Computed values

Ag₅MgSr, thin (100)-oriented layer, thickness ≈ 7 Å, Au substituted for the outermost Ag by DFT (PBEsol) => mean nearest-neighbour (NN) spacing 2.785 angstrom, z_max − z_min of the atomic positions 5.883 angstrom, distance from a substituent to the closest unsubstituted atom of the slab 2.742 angstrom
Ti3Nb (Amm2), (010) surface, 9.5 Å film by r2SCAN meta-GGA => mean nearest-neighbour (NN) spacing 2.715 angstrom, slab thickness between the outermost nuclei 7.704 angstrom, minimum nearest-neighbour distance 2.661 angstrom
hexagonal Cr₆ScGe₆(10-11) (No. 191), 3.8 Å thick by r2SCAN meta-GGA (remark: doubtful: the cells may be in different spin or electronic states, so their differences needn't come from the stated change) => mean nearest-neighbour (NN) spacing 2.325 angstrom, slab thickness between the outermost nuclei 4.642 angstrom, minimum nearest-neighbour distance 2.120 angstrom
monoclinic WO₂Cl₂ (No. 9), 2D slab, 3-layer stack by r2SCAN+rVV10 => mean nearest-neighbour (NN) spacing 1.973 angstrom, z_max − z_min of the atomic positions 18.51 angstrom, average interlayer spacing 6.991 angstrom
rhombohedral Pd₆La₂B(0001) (No. 166), 5.1 Å thick by r2SCAN meta-GGA => mean nearest-neighbour (NN) spacing 2.313 angstrom, slab thickness between the outermost nuclei 2.881 angstrom, minimum nearest-neighbour distance 2.129 angstrom
orthorhombic CoZrSi(001) (No. 62), 10.6 Å thick by r2SCAN meta-GGA => mean nearest-neighbour (NN) spacing 2.417 angstrom, slab thickness between the outermost nuclei 9.373 angstrom, minimum nearest-neighbour distance 2.241 angstrom
Hf3TaMn4 (P4/mmm), (110) surface, 10.9 Å film by DFT (PBEsol) => mean nearest-neighbour (NN) spacing 2.607 angstrom, slab thickness between the outermost nuclei 9.001 angstrom, minimum nearest-neighbour distance 2.514 angstrom
orthorhombic Ag₂Au₆Ge(010) (No. 65), 7.0 Å thick by r2SCAN meta-GGA => mean nearest-neighbour (NN) spacing 2.771 angstrom, slab thickness between the outermost nuclei 5.030 angstrom, minimum nearest-neighbour distance 2.740 angstrom
LaAu2In2 (I4/mmm), (100) surface, 6.5 Å film by r2SCAN meta-GGA => mean nearest-neighbour (NN) spacing 2.839 angstrom, slab thickness between the outermost nuclei 4.762 angstrom, minimum nearest-neighbour distance 2.682 angstrom
monoclinic Na₄RbI₅(100) (No. 12), 13.4 Å thick by HSE06 hybrid DFT => mean nearest-neighbour (NN) spacing 3.190 angstrom, slab thickness between the outermost nuclei 12.52 angstrom, minimum nearest-neighbour distance 3.090 angstrom
tetragonal Zn₃Mg₂Te₅(100) (No. 119), 6.6 Å thick by HSE06 hybrid DFT => mean nearest-neighbour (NN) spacing 2.657 angstrom, slab thickness between the outermost nuclei 4.789 angstrom, minimum nearest-neighbour distance 2.610 angstrom
trigonal InBSb₂(11-20) (No. 156), 8.1 Å thick by r2SCAN meta-GGA => mean nearest-neighbour (NN) spacing 2.411 angstrom, slab thickness between the outermost nuclei 7.383 angstrom, minimum nearest-neighbour distance 2.241 angstrom
trigonal Ni₂Co₃Ir(11-20) (No. 156), 5.1 Å thick by DFT (PBEsol) => mean nearest-neighbour (NN) spacing 2.376 angstrom, slab thickness between the outermost nuclei 3.983 angstrom, minimum nearest-neighbour distance 2.332 angstrom
monoclinic Sn₂Zn₂Sr(100) (No. 11), 4.7 Å thick by r2SCAN meta-GGA => mean nearest-neighbour (NN) spacing 2.834 angstrom, slab thickness between the outermost nuclei 2.683 angstrom, minimum nearest-neighbour distance 2.679 angstrom
AgGaO2 (Pna21), (010) surface, 14.2 Å film by HSE06 hybrid DFT => mean nearest-neighbour (NN) spacing 1.940 angstrom, slab thickness between the outermost nuclei 13.19 angstrom, minimum nearest-neighbour distance 1.750 angstrom
HfZrSbAs (P-6m2), (11-20) surface, 7.7 Å film by r2SCAN meta-GGA => mean nearest-neighbour (NN) spacing 2.670 angstrom, slab thickness between the outermost nuclei 6.391 angstrom, minimum nearest-neighbour distance 2.561 angstrom